DFT results

formula & space group & system & theory & remark & result \\
\hline
monoclinic NbS$_2$Se$_2$W & Pm, #6 & - & rSCAN & - & DOS near E$_F$ (about ±0.4 eV) 0.359 states/eV per atom \\
monoclinic CoNi$_3$Si$_4$Ta$_4$ & Pm, #6 & - & MS2 & doubtful: the average over energy may be far from the value at the Fermi level itself, and can even change the other way & DOS near E$_F$ (about ±0.4 eV) 0.534 states/eV per atom \\
orthorhombic Ca$_2$Mn$_2$O$_5$ & Pbam, #55 & - & DFT (PBEsol) & not the ground state & DOS near E$_F$ (about ±0.4 eV) 0.135 states/eV per atom; electron spin polarization in an energy window around E$_F$ 31.61 %; maximum local spin moment 2.999 Bohr magnetons \\
monoclinic Ge$_4$Ni$_3$Pt & P2$_1$/m, #11 & - & DFT (PBE) & - & DOS near E$_F$ (about ±0.4 eV) 0.342 states/eV per atom \\
Zr4Si5P3 & Pm & on the lattice of Zr4As5P3 & DFT-LDA & - & DOS near E$_F$ (about ±0.4 eV) 0.436 states/eV per atom \\
trigonal C$_2$SiTa & P3m1, #156 & under an applied pressure of 1.5 GPa & LAK & - & DOS near E$_F$ (about ±0.4 eV) 0.266 states/eV per atom \\
hexagonal LaRu$_6$Sn$_4$Y & P6/mmm, #191 & - & vdW-DF2 & - & DOS near E$_F$ (about ±0.4 eV) 1.173 states/eV per atom; electron spin polarization in an energy window around E$_F$ -19.09 %; maximum local spin moment 0.460 Bohr magnetons \\
trigonal Mo$_3$N$_6$NbTi$_2$ & P3m1, #156 & - & BLYP & - & DOS near E$_F$ (about ±0.4 eV) 0.550 states/eV per atom \\
monoclinic NbRu$_2$Si$_2$Zr & Pm, #6 & under biaxial strain of +1% in the (010) plane & DFT (r2SCAN) & - & DOS near E$_F$ (about ±0.4 eV) 0.609 states/eV per atom; strain-induced change in total energy 2.600 meV/atom; direction-averaged in-plane stress σ$_{ip}$ (positive for tension) 2.461 GPa \\
orthorhombic MoNb$_2$Se$_8$W & Pmm2, #25 & - & GFN1-xTB (tight binding) & - & DOS near E$_F$ (about ±0.4 eV) 0.555 states/eV per atom \\
orthorhombic Ba$_3$O$_9$TaTi$_2$ & Cmmm, #65 & uniaxially strained by -0.5% along [001] & DFT (PBEsol) & doubtful & DOS near E$_F$ (about ±0.4 eV) 0.189 states/eV per atom \\
orthorhombic AgAs$_2$CuS$_2$ & Pmn2$_1$, #31 & - & PBE+D3 & - & DOS near E$_F$ (about ±0.4 eV) 0.097 states/eV per atom \\
TiMo3Se3Te5 & P3m1 & +3% biaxial strain in the (0001) plane, other dimensions held & optB88-vdW & - & DOS near E$_F$ (about ±0.4 eV) 0.273 states/eV per atom \\
trigonal AgBrHgI & P3m1, #156 & under an applied pressure of 1.5 GPa & revTPSS & doubtful & DOS near E$_F$ (about ±0.4 eV) 0.504 states/eV per atom \\
TaRuN2 & P-6 & - & PW91 & - & DOS near E$_F$ (about ±0.4 eV) 0.656 states/eV per atom \\
tetragonal MoO$_9$RuW & P4mm, #99 & - & DFT (PBEsol) & - & DOS near E$_F$ (about ±0.4 eV) 0.301 states/eV per atom \\
trigonal Pt$_4$SSe$_3$Te$_4$ & P3m1, #156 & uniaxially strained by +2% along [0001], zero transverse strain & PBE+D3(BJ) & - & DOS near E$_F$ (about ±0.4 eV) 0.354 states/eV per atom \\
Nb2MoN3 & P-6m2 & +3% uniaxial strain along [1-100], other dimensions held & DFT (r2SCAN) & - & DOS near E$_F$ (about ±0.4 eV) 0.370 states/eV per atom; strain-induced change in total energy 16.53 meV/atom; axial stress under uniaxial loading (tensile positive) 16.23 GPa \\
monoclinic Ni$_3$RuSi$_4$Ti$_4$ & Pm, #6 & - & r2SCAN+rVV10 & - & DOS near E$_F$ (about ±0.4 eV) 0.646 states/eV per atom \\
monoclinic MoNb$_3$S$_8$ & Cm, #8 & under biaxial strain of +2.4% in the (100) plane & DFT (r2SCAN) & - & DOS near E$_F$ (about ±0.4 eV) 0.493 states/eV per atom \\
hexagonal CLa$_5$Pb$_3$ & P6$_3$/mcm, #193 & - & DFT-LDA & doubtful & DOS near E$_F$ (about ±0.4 eV) 0.872 states/eV per atom \\
hexagonal CrN$_2$Nb & P-6m2, #187 & opposite spins on successive (0001) layers & DFT (PBE) & - & DOS near E$_F$ (about ±0.4 eV) 0.641 states/eV per atom; maximum local spin moment 0.000 Bohr magnetons \\
orthorhombic MoN$_3$W$_2$ & Imm2, #44 & under biaxial strain of -1.2% in the (001) plane & DFT (PBEsol) & - & DOS near E$_F$ (about ±0.4 eV) 0.508 states/eV per atom; strain-induced change in total energy 7.541 meV/atom; direction-averaged in-plane stress σ$_{ip}$ (positive for tension) -10.06 GPa \\
trigonal HfN$_3$Zr$_2$ & P-3m1, #164 & - & DFT (PBEsol) & - & DOS near E$_F$ (about ±0.4 eV) 0.298 states/eV per atom \\